Calculated properties

When a C atom (in C3H8N; bonded to 2 H, N and C) of reacted Hf(NEtMe)4 (split into C9H24HfN3 (on Mo and O) and C3H8N (on Mo)) on p(2×1)-O/Mo(110) (0.5 ML, threefold hollow) (surface coverage 0.55 nm⁻²) is calculated with r2SCAN+rVV10 (remark: other products may be lower), the bond length C-H is 1.10 Å, the bond length C-N is 1.48 Å, the bond length C-C is 1.52 Å and the height above the adsorbate-free surface's top heavy atom is 1.7 Å.
When a C atom (in C4H10AlO; bonded to 3 H and C; one of 2 alike) of the adsorbed product of the step O-AlEt2* + H2O2 → O-AlEt(OEt)* + H2O (earlier: AlEt3 monomer binds at O-H and loses Et as C2H6) on hydroxyl-covered (0001) face of alpha-Al$_{2}$O$_{3}$ bearing 15.3 bridged OH groups per square nanometre (surface coverage 0.73 nm⁻²) is calculated with r2SCAN+rVV10 (remark: the product may have lower forms), the bond length C-H is 1.09 Å, the bond length C-C is 1.54 Å and the height above the adsorbate-free surface's top heavy atom is 3.1 Å.
When a surface C atom (bonded to 3 H, and to C of the adsorbate; 1.2 Å above the adsorbate-free surface's top heavy atom) beside reacted benzaldehyde (turned into C8H9O (with CH3 from the slab, on Si)) on amorphous SiO$_{2}$ surface with OSiMe3 and OH densities of 2.1 and 2.1 nm⁻², respectively (surface coverage 0.69 nm⁻²) is calculated with r2SCAN+rVV10 (remark: one small patch, and a learned potential made the glass; the surface is metastable, as it has a lower form; other products may be lower), the bond length C-H is 1.09 Å and the bond length C-C (to the adsorbate) is 1.52 Å.
When a C atom (bonded to 3 H and B; one of 3 alike) of intact adsorbed BMe3 on amorphous HfO$_{2}$ with 6.7 OH groups/nm² (surface coverage 0.84 nm⁻²) is calculated with r2SCAN+rVV10 (remark: one small patch, and a learned potential made the glass), the bond length C-H is 1.10 Å, the bond length C-B is 1.62 Å and the height above the adsorbate-free surface's top heavy atom is 0.6 Å.
When a C atom (in C5H5Mg; bonded to H, 2 C and Mg; one of 5 alike) of the adsorbed product of the step Ge-H* + MgCp2 → Ge-Mg(C5H5)* + CpH on Ge(100)-(2×1):H with H–Ge–Ge–H dimers (surface coverage 0.78 nm⁻²) is calculated with r2SCAN+rVV10 (remark: the product may have lower forms), the bond length C-H is 1.08 Å, the bond length C-C is 1.42 Å, the bond length C-Mg is 2.30 Å and the height above the adsorbate-free surface's top heavy atom is 4.0 Å.